Q: What does r2SCAN+rVV10 give for Hf3Zr2Se7Te3 (P3m1)?
A: The average DOS within approximately ±0.4 eV of the Fermi level is 0.182 states/eV per atom.

Task: estimate the r²SCAN result for hexagonal zirconium(II) oxide ((0001)-plane biaxial strain: +0.5%).
Answer: unit-cell edge length a 5.313 Å, c-axis length 3.183 Å, crystal density 6.865 g/cm³, mean distance to the closest neighbouring atom 2.190 Å, smallest first-neighbour distance of oxygen 2.152 Å and longest O–X distance (X = first-shell neighbor) 2.267 Å

Task: estimate the r2SCAN+D3(BJ) result for GaSCl (Amm2) (+1.5% biaxial strain in the (001) plane).
Answer: volume per atom 26 Å^3/atom

Task: estimate the HISS result for Cs4CdAs2 (R-3m).
Answer: CBM effective mass 0.29 m_0

Q: What does MACE-MPA-0 (machine-learned potential) give for CaMgSc8Cd2Zn4 (P2/m) (remark: without LO-TO splitting)?
A: The highest optical phonon frequency at Γ is 248 cm^-1.

Task: estimate the r²SCAN result for InCo4NiSe8 (F-43m).
Answer: E_f -0.4 eV per atom

Task: estimate the r²SCAN result for CrMoO6 (P4/mmm) (pressurized to 7.5 GPa).
Answer: average DOS within approximately ±0.2 eV of the Fermi level 0.429 states/eV per atom

Task: estimate the GGA-PBEsol result for InGeBi (Pnma) (remark: doubtful).
Answer: average DOS within approximately ±0.4 eV of the Fermi level 0.456 states/eV per atom

Q: What does HSE give for Co3Ni2AgIn2 (R3m)?
A: The magnetization M is 0.9 μB per atom.

Task: estimate the GGA-PBEsol result for Cs3RbLi2BiAs (P3m1).
Answer: E_f -0.4 eV per atom

Q: What does GGA-PBEsol give for La3CuGeS7 (P63) (remark: doubtful)?
A: The CBM effective mass is 0.80 m_0.

Q: What does TM give for BaAgNaSe2 (Cmme)?
A: The calculated lowest direct bandgap is 1.333 eV.

Q: What does GGA-PBEsol give for KCaBi (P4/nmm)?
A: The E_f is -0.7 eV per atom.

Task: estimate the r²SCAN result for Y4FeZn3 (P4/mmm) (remark: doubtful: the run may have ended in a false, metastable or unconverged electronic or spin state).
Answer: lowest zone-center optical phonon frequency (negative if imaginary) -117.1 cm^-1

Task: estimate the TM result for CrHgO2 (R-3m).
Answer: average DOS within approximately ±0.2 eV of the Fermi level 0.415 states/eV per atom, average Fermi velocity 3.406 10⁵ m/s, spin polarization near the Fermi level 79.18 % and largest local spin magnetic moment μ_spin 2.440 μB

Task: estimate the mTASK result for carbon ditelluride (Cmce).
Answer: calculated band gap 1.7 eV

Task: estimate the GAM result for rock-salt germanium carbide.
Answer: average DOS within approximately ±0.2 eV of the Fermi level 0.412 states/eV per atom, average Fermi velocity 6.751 10⁵ m/s and energy relative to the R3m phase 1018 meV per atom

Task: estimate the vdW-DF3-opt2 result for Rb2Na2AuBr2Cl (P2/m).
Answer: CBM effective mass 0.46 m_0

Q: What does GGA-PBEsol give for ZrSiSe4 (I41/amd)?
A: The calculated band gap is 0.7 eV.

Task: estimate the r2SCAN+rVV10 result for ZrSnPtS6 (P3m1).
Answer: unit-cell edge length a 3.623 Å, c-axis length 16.99 Å, crystal density 5.136 g/cm³ and mean distance to the closest neighbouring atom 2.508 Å

Q: What does r²SCAN give for In3Sn (P63/mmc) (remark: doubtful)?
A: The average DOS within approximately ±0.2 eV of the Fermi level is 0.463 states/eV per atom.

Q: What does r2SCAN+D4 give for CaGa (Pnma)?
A: The volume per atom is 26 Å^3/atom.

Task: estimate the GGA-PBEsol result for Mg2Hf2SnO8 (C2/m) (remark: doubtful).
Answer: mh* (harmonic average over directions) 2.230 m_0

Q: What does r²SCAN give for Pb4Si3 (R3m) (lattice parameters set to Sn4Si3 values)?
A: The average DOS within approximately ±0.4 eV of the Fermi level is 0.208 states/eV per atom.

Task: estimate the HSE06+D3 result for orthorhombic antimony(III) selenide.
Answer: longest Se–X distance (X = first-shell neighbor) 2.786 Å

Task: estimate the vdW-DF3-opt2 result for InSeBr (P63mc) (remark: doubtful: the cell is unstable against strain in DFT).
Answer: bulk modulus B0 25 GPa

Q: What does HSE give for copper germanium telluride (Fdd2) (remark: doubtful: it includes the strain energy of another functional's geometry)?
A: The E_f is -0.2 eV per atom.
Experimentally, Cu2GeTe3 (phase not stated) has a formation enthalpy of -92 kJ/mol (298 K, EMF).

Task: estimate the DFT-LDA result for Zn4InPbSi2As8 (Amm2) (+2% uniaxial deformation along [010], cell otherwise fixed).
Answer: average DOS within approximately ±0.4 eV of the Fermi level 0.318 states/eV per atom

Q: What does rVV10 give for Mn3Al2Sn (Cmmm)?
A: The magnetization M is 1.1 μB per atom.

Q: What does TM give for ZrNiAgSi2 (I-4m2)?
A: The average DOS within approximately ±0.2 eV of the Fermi level is 0.324 states/eV per atom.

Q: What does r2SCANh give for ordered Mg0.25Cd0.75S0.25Se0.75 (P3m1)?
A: The calculated lowest direct bandgap is 2.070 eV.

Q: What does optB88-vdW give for SbS (P-3m1) (remark: doubtful: it includes the strain energy of another functional's geometry)?
A: The E_f is -0.3 eV per atom.